Computed values

B4 ZnO, substitutional copper impurity at the zinc site (CuZn), charge 0, spin 1/2, about Cs symmetry, nucleus: Cu with 4 O at 1.89 to 2.01 Å, part of the defect and with the most spin / DD-PBE0 on HSE06 geometries (remark: not checked against measurements; its structure isn't quite that of the measured centre) / ⁶³Cu NQCC (eQV_zz/h) -159 MHz